First-principles data

Within r2SCAN+rVV10, a single W adatom on monolayer h-BN under 3% of biaxial tension (remark: functionals disagree on its spin) is found to have an adatom–B bond length (shortest) at the lowest-barrier diffusion transition state of 2.61 Å, a perpendicular height at the transition state for the most favourable hop, referenced to the clean surface's highest atom of 2.65 Å, a QTAIM (Bader) charge at the saddle point of the lowest-barrier hop of 0.12 e and a magnitude of the Hirshfeld atomic spin population N↑ − N↓ of the adatom at the easiest hop's saddle point of 5.48 μ_B.